{"formula": "MoOF4 adsorbed on the Mo(110) surface precovered with 10.7 × 10^14 O atoms/cm²", "case": "1.12 nm² cell", "xc": "rev-vdW-DF2", "remark": "the layer rearranges into a higher form than its reference, and a lower one may exist; an adsorbed state may be short-lived; the layer has a lower arrangement that the search missed", "nearest-neighbor distance from adsorbate Mo to surface Mo [angstrom]": 2.77, "shortest F–Mo bond length between adsorbate and surface [angstrom]": 2.11, "shortest O–Mo bond length between adsorbate and surface [angstrom]": 2.06, "length of the longest Mo-F bond within the adsorbed species [angstrom]": 2.05, "intra-adsorbate Mo–O bond length [angstrom]": 2.01}